Calculated properties

crystal; case; theory; interlayer distance between facing atomic planes [Å]; interlayer shear mode (SM) frequency for rigid layers [cm⁻¹]; rigid-layer LBM frequency [cm⁻¹]
parallel-aligned CdBr2 homobilayer with AbC/AbC registry; sites lettered from the bottom, anions in capitals; r2SCAN+rVV10; 3.180; 13.2; 25.9